DFT-HSE06 run on CsZnScTe3 in Cmcm, no. 63 finished: theoretical smallest direct band-gap energy Eg,dir = 1.73 eV, theoretical electronic band gap Eg with SOC included = 1.46 eV, theoretical minimum vertical band gap in the presence of SOC = 1.46 eV
DFT-r2SCAN run on Sc5Ni4Ag in P4/mmm, no. 123 finished: Sc 3d projected DOS at the Fermi level (states/eV per Sc atom) = 0.64, Ni 3d projected DOS at the Fermi level (states/eV per Ni atom) = 0.53, Ag 4d projected DOS at the Fermi level (states/eV per Ag atom) = 0.053
DFT-r2SCAN run on SrYAg2 in Amm2 finished: interband ε2 at 0.5 eV = 71, interband ε2 at 0.75 eV = 60, interband ε2 at 1 eV = 31, interband ε2 at 1.25 eV = 25, interband ε2 at 1.5 eV = 14, interband ε2 at 2 eV = 8.6
DFT-r2SCAN run on LaFeAl11 in C2/m, no. 12 finished: NN Fe–Al separation = 2.57 Å, minimum Al–Al interatomic distance = 2.59 Å, NN La–Al separation = 3.28 Å
DFT-r2SCAN run on Pb2TcF8 in C2/m, no. 12 finished: EFG Vzz (Pb) = 16.5 ×10²¹ V/m², lead electric field gradient (EFG) asymmetry parameter = 0.85, EFG Vzz (Tc) = -6.76 ×10²¹ V/m², technetium electric field gradient (EFG) asymmetry parameter = 0.06, magnitude of e²qQ/h at the Tc site = 21.1 MHz, highest nuclear quadrupole resonance frequency of technetium = 3.51 MHz
DFT-r2SCAN run on Na2MgIn in F-43m, no. 216 finished: volume-specific absorption cross-section σ_abs/V of a small sphere in H₂O (400–700 nm) = 13 μm²/μm³, volume-specific absorption cross-section σ_abs/V of a small sphere in H₂O (700–1350 nm) = 7.5 μm²/μm³
DFT-r2SCAN run on K2Hf2O5 in Pnna finished: effective mass of electrons along the crystallographic b axis = 1.0 m₀, electron mass parallel to the c-axis = 1.7 m₀, a-axis electron effective mass = 2.2 m₀
r²SCAN+rVV10 run on (O2)ZrF5 in Cmmm, no. 65 finished: ρ_calc = 3.26 g/cc
DFT-r2SCAN run on La2Pt4SbAs3 in P-4m2, no. 115 finished: optical reflectivity R at 450 nm = 45 %, optical reflectivity R at 550 nm = 47 %, optical reflectivity R at 633 nm = 47 %, optical reflectivity R at 650 nm = 47 %
r²SCAN+rVV10 run on Rb4BeBr6 in Cm finished: theoretical smallest direct band-gap energy Eg,dir = 4.47 eV
DFT-r2SCAN run on alpha-ditin pyrophosphate finished: mh* at 18° from [10−1] = 1.2 m₀, mh* along b = 1.5 m₀, mh* at 3° from [101] = 3.0 m₀
r²SCAN+rVV10 run on Bi6GeTe10 in R-3m, no. 166 finished: second-order elastic constant C11 = 73.5 GPa, second-order elastic constant C12 = 18.4 GPa, second-order elastic constant C13 = 19.2 GPa, second-order elastic constant C33 = 34.9 GPa, second-order elastic constant C44 = 21.3 GPa, second-order elastic constant C14 = -10.8 GPa
r²SCAN+U+rVV10 run on CdVCl4 in C2/m, no. 12 finished: distance to the convex hull = 9 meV per atom, ρ_calc = 3.64 g/cc
DFT-r2SCAN run on BaZnMo2O8 in P-3m1 finished: conduction-band effective mass = 5.50 m₀
r²SCAN+rVV10 run on RbTl2BrF2 in P2_1/m, no. 11 finished: conduction-band effective mass = 0.79 m₀
DFT-r2SCAN run on LaNiCu2Zn in Imm2, no. 44 finished: intraband plasma frequency = 5.00 eV, root-mean-square Fermi velocity = 5.74 ×10⁵ m/s, resistivity–mean free path product (ρλ) = 11.9 ×10⁻¹⁶ Ω m², lowest free-carrier plasma energy = 3.93 eV, largest principal value of ωp = 5.47 eV, ρλ product along the best axis = 10.2 ×10⁻¹⁶ Ω m²